Calculated properties

[hybrid DFT (HSE06)] Sr2BN2(N3) in R-3m: computed smallest valence-to-conduction band separation at the same k-point = 3.69 eV
[hybrid DFT (HSE06)] Li₅CSe₂ in #71: computed smallest valence-to-conduction band separation at the same k-point = 3.94 eV
[DFT (r2SCAN)] NbLaSr₂O₆ in #7: computed smallest valence-to-conduction band separation at the same k-point = 4.24 eV
[hybrid DFT (HSE06)] Na₂Rb₄Cs₃As₃ in #164: computed smallest valence-to-conduction band separation at the same k-point = 1.45 eV
[DFT-PBEsol] Pb7Te6I2 in P1: computed smallest valence-to-conduction band separation at the same k-point = 0.88 eV
[hybrid DFT (HSE06)] LiScPtSn in F-43m: computed smallest valence-to-conduction band separation at the same k-point = 1.77 eV
[DFT (r2SCAN)] CuCa₃O₂F₄ in #123: computed smallest valence-to-conduction band separation at the same k-point = 1.27 eV
[HSEsol] NaCl-type BaO: computed smallest valence-to-conduction band separation at the same k-point = 3.08 eV, density = 6.21 g/cm^3, E_compound − E_competing phases = -492 meV/atom; vs expt.: smallest direct gap 3.98 eV (NaCl type, single crystal, 2 K, direct gap at X point), density 5.992 g/cm³ (rock salt, 298 K, X-ray density)
[DFT (r2SCAN)] stannite-type SnCoCu₂Se₄: computed smallest valence-to-conduction band separation at the same k-point = 0.51 eV
[DFT (r2SCAN)] NaBiC₂O₆ in #111: computed smallest valence-to-conduction band separation at the same k-point = 3.60 eV
[DFT (r2SCAN)] Al₄Ga₂O₉ in #165: computed smallest valence-to-conduction band separation at the same k-point = 5.63 eV
[hybrid DFT (HSE06)] BaLi₂S₂ in #164: computed smallest valence-to-conduction band separation at the same k-point = 4.04 eV
[hybrid DFT (HSE06)] Cs₂LiFeC₆N₆ in #225: computed smallest valence-to-conduction band separation at the same k-point = 2.64 eV
[hybrid DFT (HSE06)] OsAsTe in #14: computed smallest valence-to-conduction band separation at the same k-point = 1.71 eV
[hybrid DFT (HSE06)] VRhO₄ in #14: computed smallest valence-to-conduction band separation at the same k-point = 0.51 eV
[hybrid DFT (HSE06)] SiPH₆I in #8: computed smallest valence-to-conduction band separation at the same k-point = 5.48 eV